First-principles data

Formula, Space group, Functional, Remark, Bulk/shear modulus ratio, Longitudinal acoustic velocity [km/s], Transverse speed of sound [km/s], Average elastic wave velocity v_m [km/s], T_Debye [K], Minimum phonon thermal conductivity [W/mK]
Sc6P2TeSe3, C2/m, r2SCAN, "metallic, and in good metals electrons carry most of the heat", 1.55, 5.79, 3.41, 3.78, 409, 0.93
LaNiAuSi2, I-4m2, r2SCAN, "metallic, and in good metals electrons carry most of the heat", 2.01, 4.98, 2.72, 3.03, 345, 0.85
UOs3B2, P6/mmm, r2SCAN, "metallic, and in good metals electrons carry most of the heat", 1.77, 5.44, 3.09, 3.43, 433, 1.2
CsRbBeF4, P2_1/m, r2SCAN, -, 2.53, 2.99, 1.52, 1.71, 191, 0.47
LaYCo2Si2, P4mm, r2SCAN, "metallic, and in good metals electrons carry most of the heat", 1.58, 4.68, 2.74, 3.04, 340, 0.80
BaPt2In5, Immm, r2SCAN, "metallic, and in good metals electrons carry most of the heat", 2.00, 3.48, 1.91, 2.12, 218, 0.48
MnVWO6, P-1, r²SCAN+U, -, 1.93, 5.75, 3.18, 3.54, 471, 1.3
TiAuGa, F-43m, r2SCAN, -, 2.56, 4.62, 2.34, 2.62, 296, 0.74
Bi2Ge2Te5, R3m, r²SCAN+rVV10, -, 1.79, 2.80, 1.58, 1.76, 166, 0.33
Sr3Cu2Si2, C2/m, r2SCAN, "metallic, and in good metals electrons carry most of the heat", 1.99, 4.17, 2.29, 2.55, 257, 0.56
La5Te5S2, C2/m, r²SCAN+rVV10, "metallic, and in good metals electrons carry most of the heat", 2.33, 3.87, 2.02, 2.26, 209, 0.43
CaY3Ga2, Pmc2_1, r2SCAN, "metallic, and in good metals electrons carry most of the heat", 1.71, 4.34, 2.48, 2.76, 277, 0.59
Ti2Ni2Al, P4/mbm, r2SCAN, "metallic, and in good metals electrons carry most of the heat", 2.14, 6.77, 3.63, 4.06, 504, 1.4
CoNb3S6, P6322, r2SCAN, "metallic, and in good metals electrons carry most of the heat", 1.38, 5.79, 3.51, 3.88, 445, 1.1
Ba3LaO4, I4/mmm, r2SCAN, "metallic, and in good metals electrons carry most of the heat", 2.12, 4.69, 2.52, 2.82, 309, 0.73
lanthanum oxycyanamide, P-3m1, r2SCAN, -, 5.40, 5.12, 1.97, 2.24, 261, 0.77
Y2TaRu5Si2, P4/mbm, r2SCAN, "metallic, and in good metals electrons carry most of the heat", 1.86, 6.04, 3.38, 3.76, 443, 1.1
AgCrTe4, P2/m, r²SCAN+rVV10, "metallic, and in good metals electrons carry most of the heat", 1.65, 3.10, 1.80, 1.99, 196, 0.41
ZrMn4Al, F-43m, r2SCAN, "metallic, and in good metals electrons carry most of the heat", 0.76, 4.73, 3.27, 3.55, 430, 1.0
SrCa(O2)2, C2, r2SCAN, -, 2.18, 6.00, 3.20, 3.58, 443, 1.2
Sr5Se4S, I4/mmm, r²SCAN+rVV10, -, 1.51, 4.54, 2.69, 2.98, 287, 0.58
YbCoGe2, Cmcm, r2SCAN, "metallic, and in good metals electrons carry most of the heat", 3.00, 4.03, 1.93, 2.17, 249, 0.65
AuTa2F12, P-1, r²SCAN+rVV10, -, 2.36, 2.17, 1.13, 1.26, 155, 0.42
BaMgSnSb2, Cmc2_1, r²SCAN+rVV10, "metallic, and in good metals electrons carry most of the heat", 1.72, 3.36, 1.92, 2.14, 199, 0.39
Yb2O2(CN2), P-3m1, r2SCAN, -, 5.87, 4.69, 1.75, 1.99, 250, 0.82
K3Ho(PO4)2, P21/m, r2SCAN, -, 1.73, 5.20, 2.97, 3.30, 410, 1.1
RuCuSn4, I4/mcm, r2SCAN, "metallic, and in good metals electrons carry most of the heat", 2.46, 4.23, 2.17, 2.43, 266, 0.64
HfZrNb2Si2, I4mm, r2SCAN, "metallic, and in good metals electrons carry most of the heat", 2.39, 5.60, 2.90, 3.25, 370, 0.93
MgInBi, F-43m, r²SCAN+rVV10, -, 3.92, 2.87, 1.25, 1.41, 137, 0.32
Hf2TiNi4As4, Pm, r2SCAN, "metallic, and in good metals electrons carry most of the heat", 2.01, 5.19, 2.84, 3.16, 379, 0.98
AgCuOS, P21/m, r2SCAN, "metallic, and in good metals electrons carry most of the heat", 3.56, 4.26, 1.93, 2.17, 261, 0.74
La3RhTe2, I4/mmm, r²SCAN+rVV10, "metallic, and in good metals electrons carry most of the heat", 2.04, 3.69, 2.01, 2.24, 211, 0.43